First-principles data

[B3LYP-D4/C-PCM] first transition state (TS1) in the aqueous reaction of F⁻ with Ti(OH)3-OTi(OH)3 (TiO2 model cluster, Ti-O scission), 6 further explicit waters, etchant at 1 mol/L, a path on which the metal first binds the new group; at this point: Ti-F forms: interatomic distance r(Ti-O) for the bond to the departing group = 1.781 angstrom, absolute value of the imaginary frequency = 106 cm-1, d(Ti–F) of the forming bond = 2.758 angstrom, forming bond–leaving group bond angle = 79 deg
[B3LYP-D4/C-PCM] first transition state (TS1) along the pathway by which HF breaks the Ti–O bond of Ti(OH)3-OTi(OH)3 (a cluster representing TiO2) in water, no further explicit waters, etchant at 1 mol/L, a path on which the metal first binds the new group; at this point: Ti-F forms and H transfer: interatomic distance r(Ti-O) for the bond to the departing group = 1.863 angstrom, absolute value of the imaginary frequency = 73 cm-1, d(Ti–F) of the forming bond = 2.461 angstrom, forming bond–leaving group bond angle = 82 deg
[B3LYP-D4/C-PCM] first transition state in the aqueous cleavage of the Ti-O bond of Ti(OSiH3)2(OH)-OSiH3 (a cluster model of a silicate of Ti) by HF, 3 further explicit waters, etchant at 1 mol/L, a path on which the metal first binds the new group; at this point: Ti-F forms and H transfer: interatomic distance r(Ti-O) for the bond to the departing group = 1.816 angstrom, absolute value of the imaginary frequency = 78 cm-1, d(Ti–F) of the forming bond = 2.596 angstrom, forming bond–leaving group bond angle = 76 deg